the (230) Zn3CrN4 surface in Pmn21 (ISPIN = 1) was studied in DFT (r2SCAN), where its surface energy equals 1.1 J/m2.

the (112) Ca3Pd7As4 surface in C2/m was studied in DFT (r2SCAN), where its surface energy equals 0.9 J/m2.

Within DFT (r2SCAN), the (30-2) Sc2Ti3Si4 surface in P21/c is found to have a surface energy of 2.0 J/m2.

the (201) RbCu2I3 surface in Cmcm was studied in r2SCAN+rVV10, where its surface energy equals 0.2 J/m2.

Within DFT (r2SCAN), the (112) MoZnAl2 surface in I4/mmm is found to have a surface energy of 1.9 J/m2.

the (10-13) HfTa2B6 surface in P6/mmm was studied in DFT (r2SCAN), where its surface energy equals 2.0 J/m2.

Within DFT (r2SCAN), the (312) surface of Ta2Be in I4/mcm is found to have a surface energy of 3.0 J/m2.

The (016) surface of CuSb2F12 in P-1 was studied in r2SCAN+rVV10, where its surface energy equals 0.2 J/m2.

the (011) AgAlTeSe surface in I212121 was studied in DFT (r2SCAN), where its surface energy equals 0.3 J/m2.

the (0001) ScInS2 surface in P63/mmc was studied in DFT (r2SCAN), where its surface energy equals 0.1 J/m2.

the (10-10) Ca2H3Br surface in P-3m1 was studied in DFT (r2SCAN), where its surface energy equals 0.5 J/m2.

the (001) Zr3NiO surface in Cmcm (ISPIN = 1) was studied in DFT (r2SCAN), where its surface energy equals 1.9 J/m2.

Within DFT (r2SCAN), the (11-2) surface of Ca5P8 in C2/m is found to have a surface energy of 0.8 J/m2.

The (01-13) surface of Na2Mg(SO4)2 in P-3 was studied in DFT (r2SCAN), where its surface energy equals 0.4 J/m2.

Within r2SCAN+rVV10, the (001) surface of stannite Cu2ZnSiTe4 in I-42m is found to have a surface energy of 0.5 J/m2.

the (111) Rb2NaInF6 surface in Fm-3m was studied in DFT (r2SCAN), where its surface energy equals 0.5 J/m2.

the (33-1) InAl2Sb3 surface in Cc was studied in r2SCAN+rVV10, where its surface energy equals 0.7 J/m2.

Within DFT (r2SCAN), the (110) half-Heusler ScNiSb surface (ISPIN = 1) is found to have a surface energy of 1.5 J/m2.

The (123) surface of Ag2ZnGeTe4 in I-4 was studied in DFT (r2SCAN) (remark: may be polar), where its surface energy equals 0.4 J/m2.

the (310) YBO3 surface in Cmcm was studied in DFT (r2SCAN), where its surface energy equals 0.9 J/m2.

the (100) NaGdTi2O6 surface in Pmn21 was studied in r2SCAN+U, where its surface energy equals 1.3 J/m2.

Within DFT (r2SCAN), the (121) surface of InPS4 in I-4 is found to have a surface energy of 0.3 J/m2.

Within DFT (r2SCAN), the (010) surface of ZrGe2 in Cmcm is found to have a surface energy of 1.4 J/m2.

Within DFT (r2SCAN), the (110) surface of HfSnO4 in P2/c is found to have a surface energy of 1.5 J/m2.

The (021) surface of Pb4Ti2Sb2O13 in P1 was studied in r2SCAN+rVV10, where its surface energy equals 1.2 J/m2.

the (60-1) Sb2OSe2 surface in C2/m was studied in r2SCAN+rVV10, where its surface energy equals 0.3 J/m2.

Within DFT (r2SCAN), the (100) spinel MnCr2S4 surface in Fd-3m (remark: may be polar) is found to have a surface energy of 0.9 J/m2.

Within DFT (PBEsol), the (001) perovskite CaNbO3 surface is found to have a surface energy of 1.3 J/m2.

Within DFT (r2SCAN), the (111) surface of TiFePt2 in I4/mmm is found to have a surface energy of 2.4 J/m2.

Within r2SCAN+rVV10, the (010) Y2CuSe surface in Cmcm is found to have a surface energy of 0.7 J/m2.

Within DFT (r2SCAN), the (101) CdBeO2 surface in I-42d is found to have a surface energy of 1.4 J/m2.

Within DFT (r2SCAN), the (110) Sm3Mg2Al surface in P4/mmm is found to have a surface energy of 1.0 J/m2.